First-principles data

When Ni<sub>3</sub>CoFe<sub>2</sub>Mn<sub>2</sub> [P4mm] ((001) biaxial strain, ε = +1.5%) is calculated with PET-OMat-S (machine-learned potential), the energy relative to the unstrained cell is 2.118 meV/atom and the mean in-plane stress, positive in tension is 1.650 GPa. We ran PET-OMAD-S (machine-learned potential) on CsSrBr<sub>3</sub> (cesium strontium bromide) [Pnma] (-0.75% uniaxial strain parallel to [010]) and found that its energy relative to the unstrained cell is 0.164 meV/atom and its uniaxial stress, positive in tension is -0.178 GPa. When Ge<sub>5</sub>Si<sub>3</sub> [Cm] (+3% biaxial strain parallel to (001), zero out-of-plane strain) is calculated with Tersoff (force field), the energy relative to the unstrained cell is 23.08 meV/atom and the mean in-plane stress, positive in tension is 5.344 GPa. When HgZn7SeTe7 [Pm] (+2% uniaxial strain along [001], other dimensions held) is calculated with PET-OMat-S (machine-learned potential), the energy relative to the unstrained cell is 3.020 meV/atom and the uniaxial stress, positive in tension is 1.605 GPa. We ran SevenNet-0 (machine-learned potential) on AlInS<sub>3</sub> [R3c] ((0001) biaxial strain, ε = -2%) and found that its energy relative to the unstrained cell is 8.228 meV/atom and its mean in-plane stress, positive in tension is -3.394 GPa. When GeSi<sub>3</sub>O<sub>8</sub> [Cmmm] ((001) biaxial strain, ε = -1.6%) is calculated with PET-OMAD-S+D3(BJ) (machine-learned potential), the energy relative to the unstrained cell is 6.773 meV/atom and the mean in-plane stress, positive in tension is -8.717 GPa. When WRuN [P4/nmm] (-2.4% uniaxial strain along [100]) is calculated with PET-OMat-S (machine-learned potential), the energy relative to the unstrained cell is 11.77 meV/atom and the uniaxial stress, positive in tension is -13.83 GPa. We ran LDA on potassium nitrate phase IV [Pnma] ((001) biaxial strain, ε = +2%) and found that its energy relative to the unstrained cell is 0.691 meV/atom and its mean in-plane stress, positive in tension is 0.695 GPa. When Bi<sub>2</sub>WO<sub>6</sub> (BWO) [Cmce] (+2% uniaxial strain parallel to [001]) is calculated with PET-OMat-S (machine-learned potential), the energy relative to the unstrained cell is 3.258 meV/atom and the uniaxial stress, positive in tension is 3.760 GPa. We ran rigid-ion Morse (force field) on ZnMg<sub>6</sub>O<sub>7</sub> [R-3m] (-1% uniaxial strain parallel to [11-20]) and found that its energy relative to the unstrained cell is 0.784 meV/atom and its uniaxial stress, positive in tension is -2.673 GPa. We ran MACE-MPA-0 (machine-learned potential) on GaAlO3 [Cm] (-1.6% biaxial strain in the (100) plane) and found that its energy relative to the unstrained cell is 4.443 meV/atom and its mean in-plane stress, positive in tension is -4.402 GPa. We ran PET-OMat-S (machine-learned potential) on FeNi7 [Cmmm] (+2.4% uniaxial strain along [001], other dimensions held) and found that its energy relative to the unstrained cell is 6.077 meV/atom and its uniaxial stress, positive in tension is 7.178 GPa. We ran EAM (force field) on Ni2Cu3Al2 [R3m] (-3% biaxial strain in the (0001) plane) (remark: doubtful: it relaxed to a cell whose proportions differ from the given one's by over 8%) and found that its energy relative to the unstrained cell is 11.98 meV/atom and its mean in-plane stress, positive in tension is -5.486 GPa. When Tl<sub>6</sub>TeO<sub>6</sub> [R-3] (+0.75% uniaxial strain parallel to [1-100]) is calculated with PBE, the energy relative to the unstrained cell is 0.022 meV/atom and the uniaxial stress, positive in tension is 0.076 GPa. We ran SevenNet-0 (machine-learned potential) on Ni<sub>3</sub>FeB<sub>4</sub> [Cm] (shear strain of +2.25% between the [010] and [001] directions) and found that its energy relative to the unstrained cell is 0.996 meV/atom and its shear stress is 1.772 GPa. We ran PBE on MoN [P63/mmc] (-4.5% uniaxial strain along [0001], other dimensions held) (remark: doubtful) and found that its energy relative to the unstrained cell is 52.61 meV/atom.